With r²SCAN, we obtain for WMo2 (Cmcm, #63) a number of electrons in occupied 5d states per W atom of 4.8, a centroid of the occupied W 5d PDOS (EF = 0) of -3.09 eV, a number of electrons in occupied 4d states per Mo atom of 5.2 and a centroid of the occupied Mo 4d PDOS (EF = 0) of -3.06 eV.
With r²SCAN, we obtain for Sc8Ge3Te4S (R-3m, #166) a number of electrons in occupied 3d states per Sc atom of 1.8, a centroid of the occupied Sc 3d PDOS (EF = 0) of -2.65 eV, a number of electrons in occupied 4s states per Ge atom of 1.4, a centroid of the occupied Ge 4s PDOS (EF = 0) of -8.63 eV, a number of electrons in occupied 4p states per Ge atom of 3.4 and a centroid of the occupied Ge 4p PDOS (EF = 0) of -2.15 eV.